{"compound": "atomic H adsorbed on Pt(111), with a quarter layer of O in fcc hollows (2×2)", "system": "adsorbate density 0.94 nm^-2", "method": "RPBE", "length of the shortest adsorbate-to-surface H-Pt bond [angstrom]": 1.56}